According to SevenNet-0 (machine-learned potential), NbNi4 (I4/m, No. 87) has a GH of 57.01 GPa, a polycrystalline Young's modulus (Hill) of 157.0 GPa, an elastic stiffness coefficient c11 of 271.7 GPa, an elastic stiffness coefficient c12 of 183.7 GPa, an elastic stiffness coefficient c13 of 191.8 GPa and an elastic stiffness coefficient c33 of 242.6 GPa.
At the GFN1-xTB (tight binding) level, ordered Ga0.25Al0.75P0.75As0.25 (R3m, No. 160) shows a GH of 35.02 GPa, a polycrystalline Young's modulus (Hill) of 89.60 GPa, an elastic stiffness coefficient c11 of 121.5 GPa, an elastic stiffness coefficient c12 of 46.48 GPa, an elastic stiffness coefficient c13 of 36.57 GPa and an elastic stiffness coefficient c33 of 127.1 GPa.